Simulation summary

Formula	System	Theory	Remark	q_stable at E_F = E_V(monolayer MoS₂) [e]	Stable defect charge at E_C − E_F = 0 in 1L MoS₂ [e]
substitutional S on the O site near the interface of amorphous HfO₂ on monolayer MoS₂	interface 2, depth 1.4 Å into a-HfO₂, 3 hafnium neighbors	r2SCAN+rVV10	one site in one model; shallow levels aren't counted; includes a wider rearrangement of the stack; its depth differs with its charge	4	0.00